Q: What does r2SCAN meta-GGA give for ThRu$_{2}$P$_{2}$ (space group Pnma)?
A: The net spin moment is 0.0 μB/atom.

Task: estimate the r2SCAN meta-GGA result for Ra2SrUO6 (space group I4/m).
Answer: net spin moment 0.0 μB/atom

Q: What does HSE06 hybrid DFT give for RbZn2(BO3)Br2 (space group R32)?
A: The net spin moment is 0.0 μB/atom.

Task: estimate the r2SCAN+rVV10 result for CsSbTe$_{2}$ (space group R$\bar{3}$m).
Answer: net spin moment 0.0 μB/atom

Task: estimate the r2SCAN+rVV10 result for In$_{4}$As$_{2}$Se$_{3}$ (space group P3m1).
Answer: net spin moment 0.0 μB/atom

Task: estimate the DFT (PBE) result for K$_{2}$Cu$_{2}$TiS$_{4}$ (space group P4$_{2}$/mcm).
Answer: net spin moment 0.0 μB/atom

Task: estimate the r2SCAN+rVV10 result for NaBe2F5 (space group P321).
Answer: net spin moment 0.0 μB/atom

Task: estimate the r2SCAN+rVV10 result for CsRbNb$_{2}$Cl$_{6}$ (space group Fm$\bar{3}$m).
Answer: net spin moment 0.0 μB/atom